strontium calcium tantalum oxide (Sr7CaTa16O48) in Cm, (20-1)-oriented surface by DFT (r2SCAN) -> surface energy 1.11 J/m2
magnesium vanadium oxide (Mg9V10O24) in P-1, (001)-oriented surface by r²SCAN+U (remark: with the H2O split) -> adsorption energy of H2O on a metal or metalloid ion -2.05 eV, adsorption energy of CO on a metal or metalloid ion less that of H2O 0.74 eV
L12 YPt3 in Pm-3m, (111) surface by DFT (r2SCAN) -> adsorption energy of C by r2SCAN 0.981 eV, adsorption energy of CH3 by r2SCAN 0.33 eV, adsorption energy of C less that of CH3 by r2SCAN 0.65 eV
intermetallic Mn2FeAl3 in P4/mmm, neutral V_{Fe}, Fe-rich by DFT (r2SCAN) -> formation energy 0.91 eV
scandium telluride (Sc5Te3) in Pnma, (011)-oriented surface by DFT (r2SCAN) -> surface energy 0.66 J/m2
intermetallic RuIn2 in Fddd by DFT (r2SCAN) -> net magnetic moment 0.00 μB/atom
La2S3 (dilanthanum trisulfide) in Pnma by DD-RSH-CAM with spin-orbit coupling -> calculated band gap 1.87 eV; vs lab value: La2S3 (phase not stated): band gap 2.8 eV
V3PN in Cmcm by DFT (r2SCAN) -> net magnetic moment 0.00 μB/atom